Task: estimate the LDA result for the (100) surface of CoAuSi2 (Pmn21) (7.0 Å film).
Answer: density of electronic states g(E) within roughly 0.2 eV on either side of the Fermi level 0.449 states/eV per atom

Q: What does WC give for NiAs-type vanadium phosphide(10-10) surface (slab thickness = 8.0 Å)?
A: The density of electronic states g(E) within roughly 0.2 eV on either side of the Fermi level is 0.906 states/eV per atom.

Q: What does LDA give for C40 vanadium disilicide(0001) surface (P6_422) (slab thickness = 12.6 Å)?
A: The density of electronic states g(E) within roughly 0.2 eV on either side of the Fermi level is 0.775 states/eV per atom, the spin polarization near the Fermi level is -1.73 % and the maximum local spin moment is 0.552 Bohr magnetons.

Task: estimate the rev-vdW-DF2 result for aluminum antimonide (I-4m2).
Answer: density of electronic states g(E) within roughly 0.2 eV on either side of the Fermi level 0.386 states/eV per atom and Fermi velocity averaged over the Fermi surface 11.67 10⁵ m/s